Simulation summary

According to r2SCAN+rVV10, the etch step (*Si)2(*SiF)SiF + HF(g) → (*Si)2SiF2 + *SiHF (HF breaking the Si-Si dimer bond; doped with P; P in place of a subsurface Si, two bonds from the site) on F-terminated Si(100)-(2×1) (one F per dimer atom) (cell area 1.18 nm²) (remark: a state is metallic, and so sensitive to the k-mesh) has a transition-state shift in the cell's outward dipole moment, referenced to the surface before the step of 0.17 e Å, a Hirshfeld charge at the saddle point on the F atom taking part in the reaction of -0.05 e and a Hirshfeld charge at the saddle point on the H atom taking part in the reaction of 0.12 e.
At the r2SCAN+rVV10 level, the etch step (*O)3Si(OCH3) + H2O(g) → (*O)2Si(OCH3)(OH) + *OH (H2O breaking the Si-O back bond) on α-cristobalite SiO<sub>2</sub>(101) at a single-silanol coverage of 4.9 groups/nm² (cell area 1.63 nm²) shows a Δμ<sub>⊥</sub> per cell (initial surface → adsorbed products, outward positive) of 0.09 e Å.